HSE06 predicts that AlCuSeS in #9 has a calculated energy gap of 2.7 eV.
optB86b-vdW predicts that ZrNF in P21/m has a calculated energy gap of 1.9 eV.
HSE06 predicts that Cu₁₆LuGd₁₅O₄₈ in #146 has a calculated energy gap of 2.0 eV.
r2SCAN gives Zr₃C₂ in #166 (NM calculation) a calculated energy gap of 0.0 eV.